According to PBEsol, the (11-20) surface of TiMoAlC (space group P-3m1) (7.6 Å film) has a work function φ of 3.70 eV. According to PBE+rVV10L, the (110) surface of CsCl-type iron monoaluminide (film thickness 6.1 Å) has a work function φ of 4.78 eV. At the rev-vdW-DF2 level, a 2D sheet of HfSnSe2Te2 (space group Pm) (2 layers thick) (remark: doubtful) shows a work function φ of 5.54 eV. According to r2SCAN, the (110) surface of RuCo3Ni2 (space group Pmmm) (film thickness 6.1 Å) (remark: doubtful) has a work function φ of 5.02 eV.